Computed values

InLi6Ba2 [P-3m1], uniaxial strain ∥ [0001]: -1.5% / PET-OMat-S (machine-learned potential) / energy relative to the unstrained cell 0.367 meV/atom / uniaxial stress, positive in tension -0.276 GPa
Al5Cu2Ni2Rh [P4mm], -1% (001) biaxial strain / SevenNet-l3i5 (machine-learned potential) / energy relative to the unstrained cell 0.480 meV/atom / mean in-plane stress, positive in tension -0.612 GPa
Pd7Ge [Fm-3m], +2.4% (001) biaxial strain / PET-OMat-S (machine-learned potential) / energy relative to the unstrained cell 3.608 meV/atom / mean in-plane stress, positive in tension 1.455 GPa
Zn2GaAl [C2/m], +2.4% biaxial strain in the (001) plane / DFT-r2SCAN (remark: doubtful) / energy relative to the unstrained cell 4.353 meV/atom